DFT results

Q: What does RPBE//r2SCAN+rVV10 give for the reaction Al* + 3 F* + 2 NMe3(g) → AlF3(NMe3)2(g) at the added Al atom (originally bonded to 5 F) on (01-12) face of α-AlF3 after addition of one AlF3 formula unit (A = 1.92 nm² per surface cell) (remark: not checked against measurements)?
A: The ΔE_rxn per atom removed (overall reaction) is -0.07 eV.

Q: What does r2SCAN+rVV10//rev-vdW-DF2 give for RhCl(PF3)2 on H/Rh(111) at an H precoverage of 12.7 atoms/nm² (lateral cell area: 1.57 nm²) (remark: the same calculation in rev-vdW-DF2 missed its lab check on clean surfaces; the slab's lower magnetic state isn't used)?
A: The ΔE_ads (negative for stable adsorption) is -3.30 eV.

Task: estimate the HSE06-D3(BJ)//r2SCAN+rVV10 result for the etch step *In + *PH + HF(g) + HF(g) → *In-F + *PH-H + HF(g) (HF splitting its H-F bond over In and PH, with a second HF as the proton's relay) on InP(100)-(2×2), ending in P dimers with one H each (A = 1.39 nm² per surface cell) (remark: not checked against measurements).
Answer: co-adsorption energy of both molecules before reaction (negative if bound) -0.95 eV, reaction energy from the separated reactants to the separated products -0.35 eV, reaction energy from the separated reactants to the adsorbed products, before desorption -0.83 eV and E_des of the gaseous product 0.48 eV

Q: What does r2SCAN ΔSCF on r2SCAN+rVV10 geometries give for a C atom (in C2F3O2; bonded to 3 F and C) of the adsorbed product of the step OH* + CF3COOH → O2CCF3* + H2O on (101) surface of α-cristobalite SiO2 with a single-silanol density of 4.9 nm⁻² (surface coverage 0.61 nm⁻²) (remark: its lab check passed, but had no case like this; the product may have lower forms)?
A: The C 1s XPS peak position on a binding-energy scale zeroed at the adsorbate-free surface's vacuum level and calibrated with one measured line is 298.48 eV.

Q: What does r2SCAN-D4//PBE0-D3(BJ) give for the gas-phase reaction In(dmamp)3 → In(dmamp)2 + dmamp (dmamp: 1-dimethylamino-2-methyl-2-propoxo) (remark: not checked against measurements)?
A: The BDE_298 is 306.8 kJ mol⁻¹.

Q: What does r2SCAN give for H incorporated on the O sublattice (HO) in monoclinic Ga2O3 (Wyckoff position 4i, 3-fold coordinated by Ga, average bond length 1.87 Å)?
A: The shortest H–Ga bond length, q = +1 is 1.72 Å, the H displacement from the ideal lattice site, charge state +1 is 0.31 Å, the shortest H–Ga bond length, q = -1 is 1.50 Å and the H displacement from the ideal lattice site, charge state -1 is 0.64 Å.

Q: What does r2SCAN ΔSCF give for amorphous indium zinc oxide with an atomic In:Zn ratio of 1:3 (defect-free) (remark: such values missed their lab check; a learned potential made the glass)?
A: The change in the mean binding-energy difference O 1s less Zn 2p (relative to crystalline ZnO, highest of 4 quenched samples) is -0.44 eV and the 1σ scatter of the shift in mean BE(O 1s) − mean BE(Zn 2p) over 4 quenched structures is 0.06 eV.

Q: What does PBE0-D3(BJ) give for the gas-phase reaction Te(OEt)2 → TeH(OEt) + MeCHO (remark: not checked against measurements)?
A: The 298 K reaction enthalpy is 51.4 kJ mol⁻¹ and the molar reaction entropy Δ_rS_m at 298 K and 1 bar is 191 J/(mol K).

Q: What does ωB97M-V//ωB97X-D3(BJ) give for the gas-phase dissociation IrCp(CO)(SMe2)⁻ (in loosely held pieces) → IrCp(SMe2)⁻ + CO (remark: not checked against measurements; the ion is at best metastable; a dipole-bound anion wouldn't show in this basis)?
A: The energy of dissociation at 0 K is 2.07 eV.

Q: What does RPBE//rev-vdW-DF2 give for the reaction CH2CHO* + O* → CH2CO* + OH* on Ru(0001)?
A: The activation barrier with respect to the separately adsorbed reactants is 1.34 eV.

Task: estimate the HSE06 result for H-decorated O vacancy near the interface of amorphous Al2O3 on amorphous InGaZnO4 (0.7 Å into the a-InGaZnO4 from interface 2) (remark: one site in one model; one charge is only metastable; the glass itself may hold the carrier; the passivant doesn't stay bonded at the defect; an unsure charge correction; this method missed its lab check).
Answer: trap energy ET − EV for the +3/+1 transition, with respect to the a-InGaZnO4 valence band 2.80 eV

Task: estimate the rev-vdW-DF2 result for the (02-21) surface of Ni2Al3 (space group P-3m1) (outer planes as cut: Ni/Ni/Al/Al2 at depths of 0.0/0.1/0.8/0.9 Å, axes: 4.0 × 4.0 × 4.9 Å) (remark: not checked against measurements).
Answer: workfunction 4.57 eV

Task: estimate the r2SCAN result for substitutional Se (SeSi) in diamond cubic Si (charge-state-specific ground-state geometry).
Answer: triply degenerate eigenvalue of the elastic dipole tensor (q = +1, EF = Ev, > 0 for dilatation of the crystal) 3.3 eV

Task: estimate the transition-state theory on optB88-vdW//r2SCAN+rVV10 result for the reaction [C4H10O3P]H* + Hf(NMe2)4 → [C4H10O3P]Hf(NMe2)3* + HNMe2 (Hf(NMe2)4 = tetrakis(dimethylamido)hafnium) at a full inhibitor layer of butylphosphonic acid (bound by BuPO3H2 + OH* → PC4H10O3* + H2O; 3.4 per nm²) on amorphous TiO2 with 4.1 OH per nm² (1.46 nm² cell, gas at 10 Pa) (remark: not checked against measurements; from a constrained structure, not a true saddle; one patch of a glass that a learned potential made; with estimated vibrations).
Answer: log10 of the first-order rate constant for reaction of the adsorbed species, in s⁻¹, at 250 °C 10.3, log10(k_rev/s⁻¹) at 250 °C 5.1 and log10 of the reaction probability per surface collision at 250 °C 0.0

Task: estimate the r2SCAN+rVV10 result for a neutral O atom on C's site in hydrogen-covered (000-1) surface of 4H-SiC (lateral cell size 0.98 nm²) (remark: this method missed its lab check; includes a rearrangement of the surface; other bonds change too).
Answer: segregation energy from the fifth atomic layer to the top atomic layer (negative if favourable) -1.95 eV

Task: estimate the HSE06 result for As incorporated on the B sublattice (AsB) in c-BP.
Answer: shortest As–P bond length, q = +1 2.24 Å, As displacement from the ideal lattice site, charge state +1 0.03 Å, shortest As–P bond length, q = 0 2.25 Å and As displacement from the ideal lattice site, charge state 0 0.09 Å

Q: What does ωB97M-V//ωB97X-D3(BJ) give for gaseous ReO2⁺ (cation of: rhenium dioxide) (remark: a ground state's spin is unsure)?
A: The spin multiplicity of the ground state is 3.

Task: estimate the transition-state theory on r2SCAN+rVV10 (no better than guessing on published processes) result for the initial uptake of MoCl5 after the inhibitor butanal (100 Pa; a layer with a one-molecule gap in each cell wherever it stays) on bare (001)-oriented C54 TiSi2 compared to amorphous SiO2 having 4.1 OH sites per square nanometer (under 10 Pa of precursor) (remark: this method missed its lab check on sticking probabilities; first steps on ideal surfaces, not a film's selectivity; one patch of a glass that a learned potential made; the slab has a lower form; this approach missed its lab check on selectivity).
Answer: log10(rate on TiSi2(001) / rate on SiO2) at 250 °C 1.0

Task: estimate the HSE06 ΔSCF result for a Ga atom (bonded to 3 O at 1.83 to 1.86 Å and 1 In at 2.71 Å; 1.8 Å from the defect's centre; 1.1 Å into the amorphous In3GaZn2O8 from the interface) at an O vacancy (charge 0; 0.1 Å into the amorphous In3GaZn2O8 from the interface) in a stack of amorphous Al2O3 film on amorphous In3GaZn2O8 (remark: atoms' shifts narrowly missed their lab check; one small model of the interface; not converged with the cell's size).
Answer: Ga 2p core-level shift relative to the same atom in the defect-free structure -0.13 eV

Task: estimate the r2SCAN result for a Ga atom (bonded to 4 O at 1.84 to 1.95 Å) in InGaZnO4 (amorphous, low density, 4.75 g/cm³) (defect-free quenched configuration #5) (remark: such values missed their lab check; a learned potential made the glass).
Answer: ⁷¹Ga quadrupole coupling C_Q (eQV_zz/h) 35.4 MHz and asymmetry parameter η of the electric field gradient tensor 0.16

Task: estimate the PW6B95-D3(BJ)//ωB97X-D3(BJ) result for the vapor-phase abstraction reaction of MoO2F2 with hydrogen atoms producing MoO2F and HF (remark: the same calculation in ωB97M-V missed its lab check on transition metals' reaction enthalpies).
Answer: ΔHr(T = 298 K) -17.1 kJ mol⁻¹

Task: estimate the spin-polarized r2SCAN+rVV10 on geometries relaxed without spin result for an MFM capacitor at V = 0 (film: Pca21 Hf0.5Zr0.5O2 (001), both electrodes: TiN (111) with Ti termination) (8 cation planes thick, ordered alloy, rock-salt TiN strained to fit the film, abrupt single-domain model, polarization counted from cubic fluorite, with Ti in place of all the outermost cations at its top interface, polarized toward the top interface) (remark: the same calculation in HSE06 missed its lab check; sensitive to spin; the film became distorted at an interface).
Answer: n-type Schottky barrier with polarisation pointing away from the interface 0.86 eV, Schottky barrier for electrons ΦBn (P toward the contact) 0.65 eV, depth of the valence-band maximum below the electrode Fermi level (P away from the interface) 3.75 eV and hole SBH at the interface on the head side of the polarization vector 3.96 eV

Task: estimate the r2SCAN result for a Si dangling bond (three O back bonds) near the SiO2/Si(001) interface (model 2) (2.6 Å into the amorphous SiO2 from interface 1, total charge 0, reaction: Si-H + H′2 → Si-H′ + HH′) (remark: one path at one site in one model; the same calculation in HSE06 missed its lab check).
Answer: ETS − EIS 2.74 eV, back-reaction barrier, Eb,rev 2.71 eV and ΔE = E_final − E_initial 0.03 eV

Task: estimate the B3LYP-D4/C-PCM result for the first intermediate in the aqueous cleavage of the Ga-N bond of Ga(OH)2(H2O)-NHGa(OH)2(H2O) (a cluster model of GaN) by HF2⁻ with NH4⁺ (3 further explicit waters, etchant at 1 mol/L, its parts already together, a path on which the metal first binds the new group; at this point: with the bond whole and a new group other than water on the metal).
Answer: Ga–N distance to the leaving group 1.972 Å, new Ga–F bond length 1.839 Å and angle subtended at the central atom by the added group and the leaving group 104 degrees

Q: What does r2SCAN+rVV10 give for the reaction In-O + H2O → In-OH + H-O of one molecule with one In-O bond in In2O3 (amorphous) (one representative scissile bond (2.15 Å), attacked In centre bound to 5 O, leaving-group O bound to 4 In at 96°, 102° and 110° to the scissile bond) (remark: a learned potential made the glass; other bonds change too; the molecule falls apart with no barrier; the attacked bond doesn't fully break; counted from a lower form of the glass)?
A: The ZPE correction to the reaction energy (from the gas-phase molecule and pristine glass) is 0.15 eV.

Task: estimate the RPBE//r2SCAN+rVV10 result for the reaction N-AlMe2* + NH3 → N-AlMe(NH2)* + CH4 (co-reactant's ligand exchange; following N-H* + AlMe3 → N-AlMe2* + CH4; the grafted Al is bonded to one N and two NH2 of the surface) on β-Si3N4(0001) with 6.0 NH2 and 6.0 NH per nm² (1.50 nm² cell) (remark: not checked against measurements).
Answer: precursor-state adsorption energy before reaction (negative = bound) -0.05 eV, reaction energy from separated reactants to separated products -0.82 eV, reaction energy at the most stable site found, from separated reactants to separated products -1.21 eV, reaction energy from separated reactants to adsorbed products, before desorption -0.77 eV and product desorption energy -0.05 eV

Q: What does PBEsol on HSE06 geometries give for interstitial C in monoclinic HfO2 (space group P21/c) (charge +1, spin 1/2, about C1 symmetry, nucleus: Hf with 7 O at 2.03 to 2.22 Å, 3.0 Å from the atom with the most spin) (remark: the isotropic part lacks core polarization)?
A: The isotropic hyperfine coupling constant of ¹⁷⁷Hf is 38.1 MHz and the axial hyperfine constant b of hafnium-177 with A∥ = a + 2b is 2.35 MHz.

Task: estimate the LAK on r2SCAN geometries result for an O atom (bonded to 1 In, 1 Ga and 2 Zn; 3.00 Å from the defect) at an O vacancy (charge +2; the missing O was bonded to 1 In, 1 Ga and 1 Zn; nearest metals Zn at 2.0 Å, Ga at 2.5 Å, In at 2.5 Å, Zn at 3.2 Å and Ga at 3.6 Å) in amorphous In-Ga-Zn oxide (In:Ga:Zn = 4:2:3) (remark: such values missed their lab check; a learned potential made the glass).
Answer: ¹⁷O quadrupole coupling C_Q (eQV_zz/h) -2.12 MHz

Task: estimate the ωB97M-V/SMD//B3LYP-D4 with no outer waters result for the aqueous conversion of [Ca(H2O)9]²⁺ (tricapped trigonal prismatic, singlet) to [Ca(H2O)8]²⁺ (square antiprismatic, singlet) (balancing H2O in the liquid state) (remark: not checked against measurements).
Answer: change in standard Gibbs free energy at 25 °C -18.5 kJ mol⁻¹

Task: estimate the r2SCAN with HSE06 band edges result for As incorporated on the N sublattice (AsN) in wurtzite AlN (remark: an unsure finite-size correction; the host's gap may be too narrow).
Answer: charge-state transition level (3+/2+) referenced to the VBM 0.36 eV and charge-state transition level (3+/2+) under the CBM 5.23 eV

Task: estimate the ωB97X-D3(BJ) result for gaseous Mg(SiH3)2⁺ (doublet, cation of: bis(silyl)magnesium).
Answer: Mg Hirshfeld charge 0.60 e, Hirshfeld charge on each silyl ligand 0.20 e, Hirshfeld spin on Mg 0.11 and Hirshfeld spin population on each silyl ligand 0.44

Task: estimate the rev-vdW-DF2 result for MeOH adsorbed on TiN(111), with a full layer of O in the places of the next N (coverage 1.08 per nm², intact) (remark: an idealized termination).
Answer: shortest bond from adsorbate O to surface Ti 2.25 Å